Calculated properties

Formula	System	Functional	Remark	C_Q(⁷¹Ga) [MHz]	Quadrupolar asymmetry
low-density amorphous InGaZnO4 (5.53 g/cm³)	Ga atom (bonded to 4 O at 1.82 to 1.90 Å), pristine structure from quench run 8	r²SCAN	such values missed their lab check; a learned potential made the glass	20.9	0.53
Ga2O3 in the amorphous phase	Ga atom (bonded to 4 O; 3.60 Å from the defect) at interstitial H (charge -1; as H on metal; nearest metals Ga at 1.6 Å, Ga at 2.8 Å, Ga at 2.9 Å, Ga at 3.0 Å and Ga at 3.2 Å)	r²SCAN	such values missed their lab check; a learned potential made the glass; usually not the lowest form at this charge	5.7	0.78